PBE0-D3(BJ)/SMD//B3LYP-D4 gives the aqueous cleavage of the Si-C bond of SiF3-CH2CH2SiH3 (a cluster model of SiC or SiCO) by water (3 further explicit waters, in pure water, an alternative to the lowest path found, associative path) (remark: this method missed its lab check) a largest free energy barrier at 25 °C measured from the reactants or any preceding minimum of 143.9 kJ/mol.